Calculated properties

Within r2SCAN, EuIrSn$_{2}$ (Cmcm) is found to have a density of states within about 0.2 eV of the Fermi energy of 1.011 states/eV per atom, a spin polarisation of the electronic states near the Fermi level of 63.95 % and a maximum site-projected spin moment of 6.831 Bohr magnetons.
Within optB88-vdW, a slab model of the (001) surface of WAl (thickness ≈ 12 Å, indexed as {100} in the underlying cubic cell, Pt substituted for the outermost Al) is found to have a density of states within about 0.2 eV of the Fermi energy of 0.671 states/eV per atom.
A slab model of the (110) surface of Zr$_{3}$Te (around 10 angstroms thick, outermost tellurium swapped out for selenium) was studied in PBEsol, where its density of states within about 0.2 eV of the Fermi energy equals 1.211 states/eV per atom.
Within r2SCAN, a slab model of the (10$\bar{1}$0) surface of Zr$_{6}$VGa$_{2}$ (around 13 Å in thickness, indices relative to the ordered structure's axes, outermost Ga exchanged for Sn) is found to have a density of states within about 0.2 eV of the Fermi energy of 1.096 states/eV per atom.
Within HSE06, Sr$_{5}$CaZn$_{4}$ (P4/mmm) is found to have a density of states within about 0.2 eV of the Fermi energy of 0.708 states/eV per atom.
Within PBEsol, Ni$_{2}$GeSi(010) (Pmc2$_{1}$) (11.3 Å thick film) is found to have a density of states within about 0.2 eV of the Fermi energy of 0.488 states/eV per atom.
BaNiSi (P4/nmm) was studied in PBEsol, where its density of states within about 0.2 eV of the Fermi energy equals 0.737 states/eV per atom.
The (100) surface of ZrMoN (P4/nmm) (8.0 Å film) was studied in r2SCAN+SOC, where its density of states within about 0.2 eV of the Fermi energy equals 0.648 states/eV per atom.